DFT results

At the WC level, Ni3Co [Pm-3m] (on the lattice of Ni3Sn) shows a total magnetic moment per atom of 1.02 μB/atom. Experimentally, unstrained Co0.25Ni0.75 (alloy, fcc, Fm-3m) has a saturation moment per atom of 0.876 μB (298 K).
At the MACE-MPA-0 (machine-learned potential) level, monoclinic CaZrHf2O7 [C2, no. 5] shows a G_Hill of 31.77 GPa, an E_Hill of 86.52 GPa, a ν_VRH of 0.362, a polycrystalline longitudinal sound velocity of 5.066 km s⁻¹, a shear sound speed (polycrystalline) of 2.358 km s⁻¹ and a Debye temperature from elastic constants of 314.7 K.
At the TM level, tetragonal Hf2N2O [I4/mmm, no. 139] shows a ΔEf of -2.21 eV/atom.
According to rVV10, trigonal Sn3PtS4Se4 [P3m1, no. 156] (remark: without LO-TO splitting) has a top zone-centre optical mode of 287 cm^-1.